DFT results

Cu5In (C2/m, #12), (001) biaxial strain, ε = +1.5% by DFT-PBEsol (remark: without LO-TO splitting) → ω_max(Γ) 237 cm-1
Ba4PN (P2/m, #10) by DFT-PBEsol (remark: without LO-TO splitting) → ω_max(Γ) 270 cm-1